Calculated properties

zinc-blende GaBi by LDA (VWN) -> DOS near EF (about ±0.2 eV) 0.117 states/eV per atom
Ni3In2Sb2 (C2/m), (001) surface, 15.4 Å film by DFT-PBE -> DOS near EF (about ±0.2 eV) 0.578 states/eV per atom
CuNi₃Sn₂, (001) thin film, about 13 Å thick ({001} on the underlying tetragonal axes) by DFT (LDA) -> DOS near EF (about ±0.2 eV) 0.701 states/eV per atom
Fe₃Co₂ (No. 166) by DFT-PBE -> DOS near EF (about ±0.2 eV) 0.775 states/eV per atom, spin polarisation of the electronic states near the Fermi level -59.13 %, highest spin moment of any atom 2.600 μB